DFT results

PBEsol + Landauer transport predicts that the Cl-decorated Σ3(110) twist GB in bcc-Mo (on Mo sites, solute coverage 4.75 atoms/nm²) (remark: the same calculation in r2SCAN missed its lab check on pure metals' clean boundaries; may not be converged) has a specific resistance added to the clean boundary's of 0.314 fΩ m², a specific resistance of 1.05 fΩ m², a mean electron reflection probability of 55.8 % and a Landauer conductance per area of 0.5292 ×10¹⁵ S/m².

PBEsol + Landauer transport predicts that interstitially dissolved carbon at the asymmetric 86° boundary between (8 $\bar{9}$ 1 5) and (4 $\bar{3}$ $\bar{1}$ $\bar{1}$5) facing planes in hcp ruthenium (site no. 62 of 84 in order of increasing energy from a machine-learning potential, 0.97 solutes per nm²) (remark: the same calculation in r2SCAN missed its lab check on pure metals' clean boundaries) has a specific resistance added to the clean boundary's of 0.028 fΩ m², a specific resistance of 0.844 fΩ m², a mean electron reflection probability (incident from the (8 -9 1 5) grain) of 55.0 %, a mean electron reflection probability (incident from the (4 -3 -1 -15) grain) of 60.8 % and a Landauer conductance per area of 0.6867 ×10¹⁵ S/m².

r²SCAN + Landauer transport gives H at the grain boundary of a Σ3 (112)[1$\bar{1}$0] symmetric tilt bicrystal of fcc Rh (solute in interstitial positions, 1.41 per nm² of boundary area) (remark: this method missed its lab check on pure metals' clean boundaries; may not be converged) a specific resistance added to the clean boundary's of -0.001 fΩ m², a specific resistance of 0.366 fΩ m², a mean electron reflection probability of 45.9 % and a Landauer conductance per area of 1.252 ×10¹⁵ S/m².

PBEsol + Landauer transport gives Ti at the Σ13 (320)[001] symmetric tilt grain boundary in fcc Cu (substituting for Cu, 4.34 solute atoms per nm²) (remark: the same calculation in r2SCAN missed its lab check on pure metals' clean boundaries; may not be converged) a specific resistance added to the clean boundary's of 0.574 fΩ m², a specific resistance of 0.689 fΩ m², a mean electron reflection probability of 44.6 % and a Landauer conductance per area of 0.6472 ×10¹⁵ S/m².

LAK + Landauer transport predicts that Cl substituting for Al at the Σ7 (321)[-111] symmetric tilt grain boundary in CsCl-type NiAl (1.09 solute atoms per nm²) (remark: the same calculation in r2SCAN missed its lab check on pure metals' clean boundaries; may not be converged) has a specific resistance added to the clean boundary's of 0.133 fΩ m², a specific resistance of 0.924 fΩ m², a mean electron reflection probability of 49.1 % and a Landauer conductance per area of 0.5312 ×10¹⁵ S/m².